Compound	Theory	Remark	Result
NiAl(110)/LiAlO2(100)	r²SCAN+rVV10	this method failed a lab check: a work of adhesion's change between two substrates	contact angle 138 degrees
cubic Ca2Ta2O7(110) grown on rhombohedral CdCN2(01-12)	r²SCAN+rVV10 with HSE06 band edges	-	valence offset (film less substrate) -0.20 eV; conduction offset (film less substrate) -0.09 eV
ScNi on 6H-SiC(000-1)	r²SCAN with HSE06 band edges	this method failed its lab check	electron barrier 0.98 eV; hole barrier 1.93 eV
Pt(111)/SrF2(110)	r²SCAN+rVV10	-	spacing 2.54 Å